Crystal & Space group & Theory & Remark & Net magnetic moment [μB/atom] \\
\hline
Ba3Al2Sb4 & Pnnm & DFT (r2SCAN) & - & 0.00 \\
BaMg3Zn2 & P6/mmm & DFT (r2SCAN) & - & 0.00 \\
ordered Mg0.25Zn0.75Sb & P21 & DFT (r2SCAN) & - & 0.00 \\
ScP & F-43m & HSE06+D3 & - & 0.00 \\
LiB3O2N2 & P21/m & hybrid DFT (HSE06) & - & 0.00 \\
In4Ge4O13F & F-43m & r²SCAN+rVV10 & - & 0.00 \\
NiV2O6 & C2/m & DFT (r2SCAN) & the magnetic order is undecided & 0.00 \\
CuTe5 & Cmcm & r²SCAN+rVV10 & - & 0.00 \\
B2 HfPt & - & DFT (r2SCAN) & - & 0.00 \\
Cu2CdGeTeS3 & Cm & DFT (r2SCAN) & - & 0.00 \\
CaMgMn2O4 & Cmmm & DFT (r2SCAN) & - & 0.00 \\
MgNb4N4 & R-3m & DFT (r2SCAN) & - & 0.00 \\
La2In2BiSb3 & Pm & r²SCAN+rVV10 & - & 0.00 \\
Ag3TaSe4 & P-43m & r²SCAN+rVV10 & - & 0.00 \\
TaW3N & P4/nmm & DFT (r2SCAN) & - & 0.00 \\
Y2MgHf6O16 & R-3 & DFT (r2SCAN) & - & 0.00 \\